First-principles data

RbSn2AsBr2 in P-6m2 (+2.25% shear strain between [1-100] and [11-20]) was studied in PET-OMAD-S (machine-learned potential), where its strain-induced change in total energy equals 0.334 meV/atom and its tangential stress equals 0.159 GPa. Ge$_7$Si in Amm2, orthorhombic (+2.25% shear strain between [001] and [100]) was studied in Tersoff (force field), where its strain-induced change in total energy equals 2.375 meV/atom and its tangential stress equals 1.516 GPa.